DFT results

## CH₃CH(CH₃)OH* → CH₃CH(CH₃)O* + H* on Ru(0001) at a p-cymene precoverage of 0.6 nm⁻², 1.59 nm² cell, cymene: p-cymene
optB88-vdW//rev-vdW-DF2 results
remark: the same calculation in rev-vdW-DF2 missed its lab check on clean surfaces' barriers; any barrier to entering the layer is left out
transition-state energy relative to the gas-phase reactant: -0.24 eV

## bond-breaking step MoO₂Br₂* → MoO₂Br* + Br* on bromine-precovered molybdenum (321), 6.3 Br nm⁻², 1.11 nm² surface supercell
rev-vdW-DF2 results
remark: this method missed its lab check on clean surfaces' barriers; the saddle has no imaginary mode on a rigid slab; the layer rearranges into a higher form than its reference, and a lower one may exist
transition-state energy relative to the gas-phase reactant: -3.18 eV

## surface reaction H₂O₂(ads) → 2 OH(ads) on Rh(111) with CH₂CHCH₂ preadsorbed at a coverage of 3.0 nm⁻², 1.01 nm² surface supercell
optB88-vdW//rev-vdW-DF2 results
remark: the same calculation in rev-vdW-DF2 missed its lab check on clean surfaces' barriers; any barrier to entering the layer is left out
transition-state energy relative to the gas-phase reactant: -0.61 eV

## reaction Ir(C2H4)2(acac)* → Ir(CH3C(O)CC(CH3)O)(C2H4)2* + H* on Ir(111) precovered with 11.2 Al per nm², 1.61 nm² cell, acac: acetylacetonate
RPBE//rev-vdW-DF2 results
remark: the barrier may be too high, as the path starts above the reactants' lowest state; the surface itself rearranges; the search may have missed a lower arrangement of the layer
transition-state energy relative to the gas-phase reactant: 0.65 eV